First-principles data

With AM05, we obtain for tetragonal CaHfNi2C2 [#115] (under biaxial strain of -2% in the (001) plane) a computed band gap of 0.00 eV.

With SevenNet-0 (machine-learned potential), we obtain for orthorhombic La2TiO5 (+2% (010) biaxial strain, out-of-plane dimension fixed) an energy relative to the unstrained cell of 8.338 meV/atom and a mean in-plane stress, positive in tension of 3.964 GPa.

Calculations on tetragonal Sr2TiN2Br2 [#139] with hybrid DFT (HSE06) yield a computed band gap of 1.07 eV.

Calculations on a two-dimensional (2D) nanosheet of ScGe2SbS5 with DFT (PBE) yield a lattice constant a of 3.833 Å, a mean distance to the nearest neighbour of 2.646 Å, a height between the outermost atoms of 12.48 Å, a shortest distance from Sb to its first shell of neighbours of 2.649 Å and a longest distance from Sb to its first shell of neighbours of 2.906 Å.

With WC, we obtain for hexagonal ordered WS0.5Se1.5 [#187] (ordered P-6m2 structure with 15% unlike-atom pairs) (remark: doubtful: it includes the strain energy of another functional's geometry) an energy relative to the P3m1 order of 2.375 meV/atom.

With DFT (PBEsol), we obtain for monoclinic CsBa [#12] (-0.5% uniaxial deformation along [010]) a lattice constant a of 9.447 Å, a lattice constant b of 28.23 Å, a lattice constant c of 4.586 Å, a density of 2.936 g/cm³, a mean distance to the nearest neighbour of 4.480 Å and a shortest distance from Cs to its first shell of neighbours of 4.402 Å.

With PET-OMat-S (machine-learned potential), we obtain for rhombohedral TiWCN [#160] a volume of 10.2 Å³ per atom.

With PET-OMAD-S (machine-learned potential), we obtain for tetragonal Sc2YN3 [#139] a lowest optical phonon at the zone centre (negative if imaginary) of 166.0 cm⁻¹.